| formula | symmetry | system | functional | 248 nm refractive index (RI) of the film | extinction coefficient k of the film at 248 nm |
|---|---|---|---|---|---|
| Li3 Lu3 Pb2 Te8 | R-3m | gap: G0W0, wavelength: 248, period: 100, width: 30, height: 150 | r2SCAN+rVV10 with the gap of G₀W₀@r2SCAN, with independent particles | 2.59 | 1.90 |
| Ca4 Mg1 Sr5 Te10 | R-3m | gap: HSE06, wavelength: 248, period: 100, width: 27, height: 150 | r2SCAN with the gap of HSE06, with independent particles | 2.79 | 1.58 |